Computed values

With r2SCAN, we obtain for GaIrSe3 (space group Pnma) a hole effective mass along c of 0.67 m0, an effective mass of holes in the a direction of 1.2 m0 and a m$_h$* (∥ b) of 1.7 m0.
Calculations on Mn$_2$NaRb$_3$Br$_8$ (space group P-3m1) with r2SCAN+U+rVV10 yield a hole effective mass in the ab plane of 1.6 m0.
With r2SCAN+rVV10, we obtain for MgPb$_2$Cs$_3$Br$_9$ (space group P-3m1) a hole effective mass in the ab plane of 1.4 m0 and a hole effective mass along c of 0.80 m0.
Calculations on MoLaBa$_2$O$_6$ (space group C2/m) with r2SCAN+U yield a m$_h$* (∥ b) of 4.9 m0, a hole effective mass perpendicular to the ab plane of 5.2 m0 and an effective mass of holes in the a direction of 30 m0.